amorphous multicomponent oxide with In, Ga and Zn cations in a mole ratio of 1:4:1, Ga atom (bonded to 5 O; 3.70 Å from the defect) at interstitial H (charge -1; as H on metal; nearest metals Ga at 1.8 Å, In at 1.9 Å, Ga at 2.8 Å, Ga at 3.0 Å and Zn at 3.2 Å) / r2SCAN meta-GGA (remark: not checked against measurements; a learned potential made the glass; usually not the lowest form at this charge; without the cell's charged background, about 0.2 eV higher per unit of positive charge; with the core hole its sign may differ) / initial-state Ga 1s binding-energy shift (relative to its element's mean in the defect-free film) 0.03 eV / initial-state Ga 1s binding-energy shift (relative to the same atom without the defect) 0.07 eV
amorphous multicomponent oxide with In, Ga and Zn cations in a mole ratio of 1:2:1, Ga atom (bonded to 4 O; 3.50 Å from the defect) at an O vacancy (charge +2; the missing O was bonded to 1 In and 2 Zn; nearest metals Zn at 2.0 Å, In at 2.0 Å, Zn at 2.1 Å, Ga at 3.5 Å and In at 3.7 Å) / r2SCAN meta-GGA (remark: not checked against measurements; a learned potential made the glass; includes a lasting rearrangement of the glass; without the cell's charged background, about 0.2 eV higher per unit of positive charge; with the core hole its sign may differ) / initial-state Ga 1s binding-energy shift (relative to its element's mean in the defect-free film) 0.60 eV / initial-state Ga 1s binding-energy shift (relative to the same atom without the defect) 0.11 eV